compound	space group	method	result
Mg24HgZn7O32	P4/mmm, no. 123	HSEsol	theoretical band gap in the presence of spin-orbit coupling 2.61 eV; crystallographic density Dx 4.85 g/cm^3; decomposition energy ΔEd (compound minus competing phases) 47 meV atom⁻¹
PdSn7Si16O48	P2, no. 3	HSE06	theoretical band gap in the presence of spin-orbit coupling 3.35 eV
Sc4Cr5MoO24	P1, no. 1	HSE06	theoretical band gap in the presence of spin-orbit coupling 3.17 eV
LiZn4AuSi4F30	P-1	HSE06	theoretical band gap in the presence of spin-orbit coupling 2.68 eV
ordered LiYSc0.5Al0.5PN4	P-4, no. 81	PBE0	theoretical band gap in the presence of spin-orbit coupling 4.62 eV; crystallographic density Dx 3.90 g/cm^3; decomposition energy ΔEd (compound minus competing phases) 130 meV atom⁻¹
Hg2Au11In11Se24	P2, no. 3	HSEsol	theoretical band gap in the presence of spin-orbit coupling 1.90 eV; crystallographic density Dx 7.07 g/cm^3; decomposition energy ΔEd (compound minus competing phases) 21 meV atom⁻¹
YAgBi22Al8O48	P1, no. 1	r²SCANh	theoretical band gap in the presence of spin-orbit coupling 1.83 eV; crystallographic density Dx 7.85 g/cm^3; decomposition energy ΔEd (compound minus competing phases) 79 meV atom⁻¹
Mg13InTe7Se7	P1, no. 1	HSEsol	theoretical band gap in the presence of spin-orbit coupling 1.60 eV; crystallographic density Dx 3.76 g/cm^3; decomposition energy ΔEd (compound minus competing phases) 65 meV atom⁻¹
NiNb3F18	P-1, no. 2	HSE06	theoretical band gap in the presence of spin-orbit coupling 3.29 eV
Li6Ba8Mg2NF23	I4/mmm, no. 139	HSE06	theoretical band gap in the presence of spin-orbit coupling 3.73 eV
Sc12Ga3SbO24	R3	HSE06	theoretical band gap in the presence of spin-orbit coupling 3.82 eV; crystallographic density Dx 4.47 g/cm^3; decomposition energy ΔEd (compound minus competing phases) 60 meV atom⁻¹
LiBa2Mg2Al5N8	P42/m, no. 84	HSE06	theoretical band gap in the presence of spin-orbit coupling 3.24 eV; crystallographic density Dx 4.30 g/cm^3; decomposition energy ΔEd (compound minus competing phases) 20 meV atom⁻¹